First-principles data

Zr2SbS (space group R3m); OFR2; N(E) within ~0.2 eV of E_F 0.585 states/eV per atom; average v_F 4.863 10⁵ m/s
Ta3W2Ru (space group P4/mmm); SOGGA; N(E) within ~0.2 eV of E_F 0.530 states/eV per atom
NiAl3 (nickel trialuminide) (space group Pmmm); MS2; N(E) within ~0.2 eV of E_F 0.411 states/eV per atom
HgRb2F6 (space group Fm-3m); HISS (remark: doubtful: a missing or small moment may come from starting with too little spin, or none); N(E) within ~0.2 eV of E_F 1.002 states/eV per atom